DFT results

Task: estimate the PBEsol on HSE06 geometries result for a Mo–vacancy defect pair (Mo_In–Vac_In) in bixbyite In2O3 (charge +1, spin 1/2, on the In site with 6 O at a mean 2.18 Å and the In site with 6 O at a mean 2.19 Å, about C1 symmetry, nucleus: In with 6 O at 2.07 to 2.30 Å, 2.3 Å from the atom with the most spin) (remark: this charge is never the stable one; the isotropic part lacks core polarization).
Answer: isotropic part of the ¹¹⁵In hyperfine interaction -137 MHz and axial hyperfine parameter b for indium-115 (with A∥ = a + 2b) -2.16 MHz

Q: What does DD-PBE0 on HSE06 geometries give for Re substituting for Ga (Re_Ga) in InGaZnO4 (space group P2/m) (Ga and Zn ordered in rows, charge +1, spin 3/2, about C1 symmetry, nucleus: In with 6 O at 2.14 to 2.24 Å, 3.64 Å from the atom with the most spin) (remark: the isotropic part lacks core polarization)?
A: The isotropic part of the ¹¹⁵In hyperfine interaction is 32.5 MHz and the axial hyperfine parameter b for indium-115 (with A∥ = a + 2b) is 1.48 MHz.